Within r2SCAN, CsTh2Al4Si6 [P-3m1] is found to have a cell volume per atom of 23 Å³ per atom.
Within PBEsol, YPtPb [P-62m] is found to have a ρ_calc of 12.32 g/cm³ and a DOS at the Fermi level of 0.42 per eV per atom.